formula	symmetry	case	functional	remark	result
Ba2MnP2O8	C2/m	-	DFT-PBEsol	doubtful	direction-averaged hole mass mh (harmonic mean) 1.861 m_0
Pb2Cd2SnSe5	P-1, #2	at 1 GPa	DFT-PBEsol	doubtful: the gap is so narrow that the bands may be inverted	direction-averaged hole mass mh (harmonic mean) 0.314 m_0
Pb2HgSn3S6	C2/m	-	r2SCAN-L	-	direction-averaged hole mass mh (harmonic mean) 0.423 m_0; median optical transition energy E_med 2.653 eV
Sc3GaAl4N8	Cm, #8	-	r2SCAN+rVV10	doubtful	direction-averaged hole mass mh (harmonic mean) 3.705 m_0
C20H12F2N4O4	Cc	-	rVV10	doubtful: the cells may differ in a second way, such as a distortion that only some of them made, so their differences needn't come from the stated change	direction-averaged hole mass mh (harmonic mean) 7.412 m_0
filled β-cristobalite-type CsTaN2	-	-	DFT-r2SCAN	doubtful	direction-averaged hole mass mh (harmonic mean) 0.513 m_0
arsenic trisulfide (As2S3)	Pnma, #62	keeping the As2Se3 lattice	LDA (VWN)	-	direction-averaged hole mass mh (harmonic mean) 1.579 m_0
LiCaH3	Pm-3m	-	LDA (VWN)	-	direction-averaged hole mass mh (harmonic mean) 0.238 m_0
K2BaSnI6	R3, #146	at 4 GPa	DFT-r2SCAN	doubtful	direction-averaged hole mass mh (harmonic mean) 1.864 m_0
YSc2GaN4	Cm	-	DFT-r2SCAN	-	direction-averaged hole mass mh (harmonic mean) 0.558 m_0; Hill-averaged shear modulus GH 99.00 GPa; E_Hill 250.5 GPa; Poisson's ratio νH in the Hill approximation 0.265; polycrystalline longitudinal sound velocity 7.648 km s⁻¹
NaAgC2N2	R-3m, #166	-	DFT-PBEsol	-	direction-averaged hole mass mh (harmonic mean) 1.923 m_0; Hill-averaged shear modulus GH 5.57 GPa; E_Hill 15.42 GPa; C11 21.48 GPa; C12 7.45 GPa
ordered CrS1.5Se0.5	P3m1, #156	under biaxial strain of -0.5% in the (0001) plane	rev-vdW-DF2	-	direction-averaged hole mass mh (harmonic mean) 2.362 m_0; strain energy per atom 0.681 meV per atom; half-trace of the in-plane stress tensor (compression negative) -1.202 GPa